{"formula": "Rb2Mg3GeP4", "sg": "C222", "xc": "r2SCAN+rVV10", "Bader volume averaged over Rb sites [Å3]": 29.0, "Bader volume averaged over Mg sites [Å3]": 6.4, "Bader volume averaged over Ge sites [Å3]": 17.2, "Bader volume averaged over P sites [Å3]": 39.3}
{"formula": "C3H14FInN2O6P2", "sg": "No. 2", "xc": "r2SCAN+rVV10", "Bader volume averaged over N sites [Å3]": 12.7, "Bader volume averaged over H sites [Å3]": 5.0, "Bader volume averaged over In sites [Å3]": 11.3, "Bader volume averaged over C sites [Å3]": 8.2, "Bader volume averaged over P sites [Å3]": 3.7, "Bader volume averaged over O sites [Å3]": 16.8}
{"formula": "Y2RuInC", "sg": "No. 123", "xc": "r2SCAN meta-GGA", "Bader volume averaged over Y sites [Å3]": 15.6, "Bader volume averaged over Ru sites [Å3]": 23.6, "Bader volume averaged over In sites [Å3]": 31.2, "Bader volume averaged over C sites [Å3]": 13.1}
{"formula": "AlTi4S8", "sg": "No. 166", "xc": "r2SCAN meta-GGA", "Bader volume averaged over Al sites [Å3]": 5.1, "Bader volume averaged over Ti sites [Å3]": 9.1, "Bader volume averaged over S sites [Å3]": 24.7}
{"formula": "magnesiotaaffeite-2N'2S (Mg3BeAl8O16)", "xc": "r2SCAN meta-GGA", "Bader volume averaged over Mg sites [Å3]": 4.9, "Bader volume averaged over Be sites [Å3]": 1.4, "Bader volume averaged over Al sites [Å3]": 3.2, "Bader volume averaged over O sites [Å3]": 13.3}
{"formula": "CaAsO3", "sg": "No. 63", "xc": "r2SCAN meta-GGA", "Bader volume averaged over Ca sites [Å3]": 11.8, "Bader volume averaged over As sites [Å3]": 10.9, "Bader volume averaged over O sites [Å3]": 14.5}
{"formula": "BaCa2Ga2Al2", "sg": "No. 166", "xc": "r2SCAN meta-GGA", "Bader volume averaged over Ba sites [Å3]": 31.2, "Bader volume averaged over Ca sites [Å3]": 16.5, "Bader volume averaged over Ga sites [Å3]": 38.5, "Bader volume averaged over Al sites [Å3]": 24.7}
{"formula": "Rb2KIrO6", "sg": "No. 225", "xc": "r2SCAN meta-GGA", "Bader volume averaged over Rb sites [Å3]": 25.7, "Bader volume averaged over K sites [Å3]": 17.5, "Bader volume averaged over Ir sites [Å3]": 9.1, "Bader volume averaged over O sites [Å3]": 15.8}
{"formula": "Co2AlB2", "sg": "P4/mbm", "xc": "r2SCAN meta-GGA", "Bader volume averaged over Co sites [Å3]": 10.9, "Bader volume averaged over Al sites [Å3]": 4.3, "Bader volume averaged over B sites [Å3]": 8.5}
{"formula": "Na6HgO4", "sg": "P63mc", "xc": "r2SCAN meta-GGA", "Bader volume averaged over Na sites [Å3]": 9.2, "Bader volume averaged over Hg sites [Å3]": 20.7, "Bader volume averaged over O sites [Å3]": 21.1}
{"formula": "CsAlF4", "sg": "P-62m", "xc": "r2SCAN meta-GGA", "Bader volume averaged over Cs sites [Å3]": 32.7, "Bader volume averaged over Al sites [Å3]": 3.0, "Bader volume averaged over F sites [Å3]": 14.4}
{"formula": "CaNbNi10", "sg": "No. 47", "xc": "r2SCAN meta-GGA", "Bader volume averaged over Ca sites [Å3]": 12.1, "Bader volume averaged over Nb sites [Å3]": 14.3, "Bader volume averaged over Ni sites [Å3]": 12.6}